Computed values

Formula & System & Theory & Remark & Bader charge of Mo (ground state) [e] & Bader charge of Mo (with the core hole, counting its charge) [e] & Range of the initial-state Mo 3d5/2 shifts over the like atoms (highest less lowest) [eV] \\
\hline
(110) surface of molybdenum with a 2×1 superstructure of oxygen in threefold hollows at half-monolayer coverage & surface Mo atom (bonded to O and 10 Mo, and to F of the adsorbate; 1.2 Å below the adsorbate-free surface's top heavy atom; one of 2 alike) beside reacted HF (split into F (on Mo) and H (on Mo)), adsorption density 0.89 nm⁻² & r2SCAN on r2SCAN+rVV10 geometries & other products may be lower & 0.50 & 0.06 & 0.10 \\